Calculated properties

1. Ga2SiO5 (Pnma, No. 62), under biaxial strain of -3% in the (010) plane: MACE-MPA-0 (machine-learned potential) volume 11.2 Å³ per atom
2. SnGeO4 (P2_1/c, No. 14), under biaxial strain of +0.5% in the (001) plane: vdW-DF2 volume 12.2 Å³ per atom
3. Ga2AsBi (P3m1, No. 156): GGA-PBE volume 28.5 Å³ per atom
4. BeZn3Te4 (Cm, No. 8), ε_[001] = +3%, uniaxial: GGA-PBE volume 28.1 Å³ per atom